Simulation summary

compound	symmetry	system	functional	computed band gap Eg [eV]	experiment
CsN3O2W2	P321	-	HSEsol	3.27	-
As2BiMg3P	P3m1	spin-unpolarized	r²SCAN+rVV10	0.00	-
scheelite-type yttrium orthovanadate	-	-	HSE06	4.40	YVO4 (I41/amd): band gap 3.7 eV (phosphor host, Eu activated)
orthorhombic lithium iron(III) oxide	Pmmn	-	r²SCAN+U	2.44	-